## amorphous Hf₀.₅₇Al₀.₄₃O₀.₇₁₄N₀.₇₁₄
r2SCAN+rVV10 results
remark: a learned potential made the glass
high-frequency relative permittivity (ε∞): 5.02
total static dielectric constant: 19.1

## amorphous (La₂O₃)₀.₄₄₄(TiO₂)₀.₃₇(ZrO₂)₀.₁₄₈(Ta₂O₅)₀.₀₃₇
r2SCAN+rVV10 results
remark: a learned potential made the glass
high-frequency relative permittivity (ε∞): 4.38
total static dielectric constant: 24.1

## amorphous Si71Li29 oxide
r2SCAN+rVV10 results
remark: a learned potential made the glass
high-frequency relative permittivity (ε∞): 2.32
total static dielectric constant: 5.46

## amorphous Hf₀.₅La₀.₃₉Si₀.₁₁O₁.₁₈₂N₀.₄₁₅
r2SCAN+rVV10 results
remark: a learned potential made the glass
high-frequency relative permittivity (ε∞): 4.77
total static dielectric constant: 23.3

## amorphous (Ta₂O₅)₀.₃₁(Al₂O₃)₀.₂₄(HfO₂)₀.₄₅
r2SCAN+rVV10 results
remark: a learned potential made the glass
high-frequency relative permittivity (ε∞): 3.90
total static dielectric constant: 14.7

## amorphous Si76Sr24 oxide
r2SCAN+rVV10 results
remark: a learned potential made the glass
high-frequency relative permittivity (ε∞): 2.40
total static dielectric constant: 6.46

## amorphous Si86Zr14 oxynitride with 66% N
r2SCAN+rVV10 results
remark: a learned potential made the glass
high-frequency relative permittivity (ε∞): 3.96
total static dielectric constant: 9.25

## amorphous (HfO₂)₀.₆₂₁(Y₂O₃)₀.₁₉₃(Al₂O₃)₀.₁₈₆
r2SCAN+rVV10 results
remark: a learned potential made the glass
high-frequency relative permittivity (ε∞): 3.83
total static dielectric constant: 16.8

## amorphous Ge₁₇Si₄₁Te₄₂
r2SCAN+rVV10 results
remark: a learned potential made the glass
high-frequency relative permittivity (ε∞): 12.9
total static dielectric constant: 16.9

## amorphous Sb5Se61S34
r2SCAN+rVV10 results
remark: a learned potential made the glass
high-frequency relative permittivity (ε∞): 6.82
total static dielectric constant: 8.09

## amorphous (TiO₂)₀.₈₈(PbO)₀.₁₂
r2SCAN+rVV10 results
remark: a learned potential made the glass
high-frequency relative permittivity (ε∞): 5.42
total static dielectric constant: 31.5

## amorphous (HfO₂)₀.₆₃(La₂O₃)₀.₂₆₇(Ta₂O₅)₀.₁₀₃
r2SCAN+rVV10 results
remark: a learned potential made the glass
high-frequency relative permittivity (ε∞): 4.28
total static dielectric constant: 22.6

## amorphous Si₀.₆₆La₀.₃₄O₁.₁₉₈N₀.₄₂₁
r2SCAN+rVV10 results
remark: a learned potential made the glass
high-frequency relative permittivity (ε∞): 3.46
total static dielectric constant: 12.5

## amorphous (HfO₂)₀.₈₀₂(Al₂O₃)₀.₁₀₈(La₂O₃)₀.₀₉
r2SCAN+rVV10 results
remark: a learned potential made the glass
high-frequency relative permittivity (ε∞): 4.09
total static dielectric constant: 18.6

## amorphous Hf48Al25La16Ti11 oxide
r2SCAN+rVV10 results
remark: a learned potential made the glass
high-frequency relative permittivity (ε∞): 4.03
total static dielectric constant: 17.5

## amorphous (Ta₂O₅)₀.₅₃₇(Bi₂O₃)₀.₃₁₅(TiO₂)₀.₁₄₈
r2SCAN+rVV10 results
remark: a learned potential made the glass
high-frequency relative permittivity (ε∞): 4.64
total static dielectric constant: 24.4

## amorphous (In₂O₃)₀.₆₈₁(SnO₂)₀.₁₈₅(ZnO)₀.₁₃₄
r2SCAN+rVV10 results
remark: a learned potential made the glass
high-frequency relative permittivity (ε∞): 4.54
total static dielectric constant: 15.2

## amorphous Si₀.₇₅Al₀.₂₅O₀.₈₀₅N₀.₇₁₄
r2SCAN+rVV10 results
remark: a learned potential made the glass
high-frequency relative permittivity (ε∞): 3.18
total static dielectric constant: 7.10

## amorphous AlO₀.₆N₀.₆
r2SCAN+rVV10 results
remark: a learned potential made the glass
high-frequency relative permittivity (ε∞): 3.60
total static dielectric constant: 9.64

## amorphous Al32La31Si25Zr12 oxide
r2SCAN+rVV10 results
remark: a learned potential made the glass
high-frequency relative permittivity (ε∞): 3.32
total static dielectric constant: 14.2

## amorphous (HfO₂)₀.₆₄₉(Y₂O₃)₀.₁₃₅(Al₂O₃)₀.₁₁₅(La₂O₃)₀.₁₀₁
r2SCAN+rVV10 results
remark: a learned potential made the glass
high-frequency relative permittivity (ε∞): 4.05
total static dielectric constant: 20.5

## amorphous 6.6La₂O₃-3.5Nb₂O₅-19.4B₂O₃-8.1SiO₂-62.4MgO (mol%)
r2SCAN+rVV10 results
remark: a learned potential made the glass
high-frequency relative permittivity (ε∞): 3.01
total static dielectric constant: 11.1

## amorphous Ge₈Te₉S₈₃
r2SCAN+rVV10 results
remark: a learned potential made the glass
high-frequency relative permittivity (ε∞): 5.62
total static dielectric constant: 7.59

## amorphous Si₀.₆₂B₀.₃₈O₀.₅₂₅N₀.₈₅₇
r2SCAN+rVV10 results
remark: a learned potential made the glass
high-frequency relative permittivity (ε∞): 3.18
total static dielectric constant: 5.86

## amorphous Si67La20Zr13 oxide
r2SCAN+rVV10 results
remark: a learned potential made the glass
high-frequency relative permittivity (ε∞): 2.85
total static dielectric constant: 9.84

## amorphous Si₀.₉₅Al₀.₀₅O₀.₀₆₇N₁.₂₇₂
r2SCAN+rVV10 results
remark: a learned potential made the glass
high-frequency relative permittivity (ε∞): 4.07
total static dielectric constant: 8.37

## amorphous Al₀.₇₅Si₀.₁₆Y₀.₀₉O₀.₈₀₇N₀.₅₁₆
r2SCAN+rVV10 results
remark: a learned potential made the glass
high-frequency relative permittivity (ε∞): 3.46
total static dielectric constant: 10.2

## amorphous (SnO₂)₀.₆₄₂(Ga₂O₃)₀.₁₆₇(In₂O₃)₀.₀₆₈(ZnO)₀.₁₂₃
r2SCAN+rVV10 results
remark: a learned potential made the glass
high-frequency relative permittivity (ε∞): 4.18
total static dielectric constant: 14.9

## amorphous (ZnO)₀.₄₆₅(In₂O₃)₀.₁₆₃(HfO₂)₀.₂₀₉(GeO₂)₀.₁₆₃
r2SCAN+rVV10 results
remark: a learned potential made the glass
high-frequency relative permittivity (ε∞): 4.07
total static dielectric constant: 15.2

## amorphous (Nb₂O₅)₀.₂₁₂(SiO₂)₀.₀₈₅(TeO₂)₀.₇₀₃
r2SCAN+rVV10 results
remark: a learned potential made the glass
high-frequency relative permittivity (ε∞): 4.40
total static dielectric constant: 23.9

## amorphous Sb₃₀Te₃₈Se₃₂
r2SCAN+rVV10 results
remark: a learned potential made the glass
high-frequency relative permittivity (ε∞): 15.3
total static dielectric constant: 44.9

## amorphous (SnO₂)₀.₈₆(In₂O₃)₀.₀₇₅(SiO₂)₀.₀₆₅
r2SCAN+rVV10 results
remark: a learned potential made the glass
high-frequency relative permittivity (ε∞): 4.20
total static dielectric constant: 14.7